Computed values

monoclinic gallium(III) oxide, aluminum–carbon defect pair (Al(Ga)–C(O)) by r2SCAN (remark: Al_Ga–C_O(+2) has rearranged away from the named sites; the host may rearrange around Al_Ga–C_O(+2)) -> (2+/0) level relative to the valence band maximum 1.55 eV
InZn3AgS5 (P1), vacant sulfur site, 1a site at (0.39, 0.02, 0.99) by DD-RSH-CAM (remark: further charges may be stable) -> (2+/0) level relative to the valence band maximum 1.21 eV, (2+/0) level's depth below the conduction band minimum 1.82 eV